Calculated properties

We ran rev-vdW-DF2 on tmm adsorbed on Ru(0001) (tmm: trimethylenemethane) (remark: this method missed its lab check) and found that its formation energy relative to CH₄(g) and H₂(g) is 2.09 eV.
When BF2 adsorbed on Mo(321) is calculated with rev-vdW-DF2 (remark: this method missed its lab check), the ΔEf (vs. HF(g), BH₃(g), H₂(g)) is -3.55 eV.